Computed values

## Sc2SiSe (R-3m), +3% uniaxial strain along [11-20]
r²SCAN results
V/N: 21 Å³/atom